Computed values

formula  system  theory  remark  singlet-to-triplet excitation energy [eV]
free-standing Hf<sub>0.5</sub>Zr<sub>0.5</sub>O<sub>2</sub> slab (parent phase: non-polar orthorhombic Pbcn, orientation: (011), cation layers: 5)  pristine surface, alternating planes of hafnium and zirconium, indexed using lattice parameters 4.9, 5.7 and 5.2 Å  r²SCAN+rVV10  not checked against measurements; only metastable; rough  4.7